First-principles data

One CH4 molecule in amorphous-phase Si4O5N2 (static geometry at the minimum-energy site of one simulation cell, centre 2.84 Å from the closest atom of the guest-free glass, closest contact H···O = 2.54 Å) was studied in r²SCAN+rVV10 (remark: a learned potential made the glass), where its total Bader charge of the molecule equals 0.00 e, its maximum intramolecular bond length d_max equals 1.090 Å, its Δr_max of the host atoms equals 0.12 Å and its distortion energy of the glass matrix equals 0.05 eV. gaseous BeI (name: beryllium monoiodide) was studied in ωB97M-V without VV10//ωB97X-D3(BJ) (remark: not checked against measurements), where its static electronic polarizability (αxx + αyy + αzz)/3 equals 9.20 Å³. an isolated pair of neutral Y and Pb atoms (lowest electronic state found, relative to the separate atoms) was studied in scalar-relativistic r²SCAN (remark: not checked against measurements), where its E_int at R = 0.8 Å equals 732.1 eV, its E_int at R = 0.9 Å equals 452.1 eV and its E_int at R = 1 Å equals 287.7 eV. an isolated neutral Ga–Lu atom pair (lowest-energy electronic state found) was studied in scalar-relativistic r²SCAN, where its highest occupied molecular orbital energy at a separation of 0.8 Å equals -4.07 eV, its highest occupied molecular orbital energy at a separation of 0.9 Å equals -3.71 eV, its highest occupied molecular orbital energy at a separation of 1 Å equals -3.99 eV, its highest occupied molecular orbital energy at a separation of 1.1 Å equals -3.84 eV, its highest occupied molecular orbital energy at a separation of 1.2 Å equals -3.72 eV and its highest occupied molecular orbital energy at a separation of 1.3 Å equals -3.61 eV.